Computed values

r2SCAN+rVV10 predicts that the reaction AlHMe2 → AlMe2* + H* (dissociative adsorption) on clean Ta(110) (1.23 nm² simulation cell) has a zero-point correction to the reaction energy (from the separated reactants to the product) of 0.03 eV.